Cu2HgSiTe4 in No. 7, temperature: 300 | Boltzmann equation in PET-MAD, on a structure that the potential relaxed and DFT didn't | Tr(κ_L)/3 at 300 K (BTE, ML interatomic potential) 1.76 W/(m K) | largest eigenvalue of the κ_l tensor at 300 K (MLIP + BTE) 1.92 W/(m K) | phonon thermal conductivity κ_ph in the direction where it is lowest, from the Boltzmann equation with an ML potential at 300 K 1.59 W/(m K) | ratio of largest to smallest principal lattice thermal conductivity at 300 K from the phonon Boltzmann equation with a machine-learnt potential 1.21 | average isotopically pure lattice thermal conductivity at 300 K (BTE, machine-learning potential) 1.78 W/(m K) | MLIP-BTE average phonon linewidth normalized by frequency at 300 K 2.19 %
RhSCl in No. 164 | vdW-DF-cx | volume per atom 18 Å^3/atom
CsLaCd2Te2S2 in R-3m, (11-26) surface | r²SCAN+rVV10 (remark: perhaps lowered by a distortion) | γ_surf 0.4 J/m^2
Ru2VSi in No. 123 | r²SCAN | incompressibility 273 GPa